Formula & Symmetry & System & Theory & Electronic density of states near the Fermi level (within about 0.2 eV) [states/eV per atom] \\
\hline
orthorhombic ordered W$_{0.5}$Mo$_{0.5}$Si$_{2}$ (0 1 0) surface & Pmmn & 15.7 Å thick layer & DFT (LDA) & 0.333 \\